DFT results

With r2SCAN+U, we obtain for Y4MgMn3O12 (space group P-1) (remark: without LO-TO splitting) a maximum zone-center phonon frequency (no LO-TO splitting) of 636 cm^-1.
Calculations on Ba4P2S (space group Fd-3m) with r2SCAN+rVV10 (remark: without LO-TO splitting) yield a maximum zone-center phonon frequency (no LO-TO splitting) of 245 cm^-1.
Calculations on LaBiO3 (space group R-3) with DFT (r2SCAN) (remark: without LO-TO splitting) yield a maximum zone-center phonon frequency (no LO-TO splitting) of 566 cm^-1.
Calculations on AgCrGeSe3 (space group Cmcm) with DFT (r2SCAN) (remark: has imaginary modes; without LO-TO splitting) yield a maximum zone-center phonon frequency (no LO-TO splitting) of 282 cm^-1.
With DFT (r2SCAN), we obtain for Sr3BN3 (space group P4/mmm) (remark: without LO-TO splitting) a maximum zone-center phonon frequency (no LO-TO splitting) of 1697 cm^-1.
Calculations on SrLaCuTe2Se (space group Cmcm) with r2SCAN+rVV10 (remark: without LO-TO splitting) yield a maximum zone-center phonon frequency (no LO-TO splitting) of 177 cm^-1.
With r2SCAN+rVV10, we obtain for HgBeTe2 (space group Cm) (remark: without LO-TO splitting) a maximum zone-center phonon frequency (no LO-TO splitting) of 455 cm^-1.
With DFT (r2SCAN), we obtain for Rb2Zn(H2P2O7)2·2H2O (space group P-1) (remark: without LO-TO splitting) a maximum zone-center phonon frequency (no LO-TO splitting) of 3459 cm^-1.